First-principles data

At the PET-OMat-S (machine-learned potential) level, tetragonal zirconium chromium nitride (ZrCr<sub>4</sub>N<sub>5</sub>) [#139] shows a C<sub>44</sub> of 89.61 GPa, a Poisson's ratio ν<sub>H</sub> in the Hill approximation of 0.221, a longitudinal sound velocity v<sub>l</sub> (polycrystalline) of 7.471 km/s, an aggregate shear-wave velocity V<sub>S</sub> of 4.473 km/s and a θ<sub>D</sub>^el of 689.1 K.